ZrNbO4 in C2/c | r2SCAN+DMFT at 600 K, paramagnetic | largest instantaneous local moment along one axis by DMFT: 1.47 μB | paramagnet's largest lasting local moment along one axis by DMFT: 0.90 μB
Mo2O2BrCl5 in Pc | PBEsol+DMFT at 600 K, paramagnetic | largest instantaneous local moment along one axis by DMFT: 1.73 μB | paramagnet's largest lasting local moment along one axis by DMFT: 0.89 μB | gap of the paramagnet by DMFT: 0.4 eV
MgV2Se3 in P-6m2 | r2SCAN+DMFT at 600 K, paramagnetic | largest instantaneous local moment along one axis by DMFT: 3.04 μB | paramagnet's largest lasting local moment along one axis by DMFT: 2.92 μB | gap of the paramagnet by DMFT: 1.5 eV
lammerite (Cu3(AsO4)2) in P2_1/c | r2SCAN+DMFT at 600 K, paramagnetic | largest instantaneous local moment along one axis by DMFT: 0.94 μB | paramagnet's largest lasting local moment along one axis by DMFT: 0.87 μB
CuSiO3 in P2_1/m | PBEsol+DMFT at 600 K, paramagnetic | largest instantaneous local moment along one axis by DMFT: 0.94 μB | paramagnet's largest lasting local moment along one axis by DMFT: 0.86 μB
Ca6NbO8 in Fm-3m | r2SCAN+DMFT at 600 K, paramagnetic | largest instantaneous local moment along one axis by DMFT: 1.46 μB | paramagnet's largest lasting local moment along one axis by DMFT: 0.87 μB
Cu2Mg3O5 in C2/m | PBEsol+DMFT at 600 K, paramagnetic | largest instantaneous local moment along one axis by DMFT: 0.95 μB | paramagnet's largest lasting local moment along one axis by DMFT: 0.89 μB
KBa2RuNb2O9 in P6_3/mmc | PBEsol+DMFT at 600 K, paramagnetic | largest instantaneous local moment along one axis by DMFT: 1.30 μB | paramagnet's largest lasting local moment along one axis by DMFT: 0.12 μB | paramagnet's gap by DMFT: 0.0 eV
VO in Pmmn | r2SCAN+DMFT at 600 K, paramagnetic | largest instantaneous local moment along one axis by DMFT: 2.92 μB | paramagnet's largest lasting local moment along one axis by DMFT: 2.80 μB | paramagnet's gap by DMFT: 2.2 eV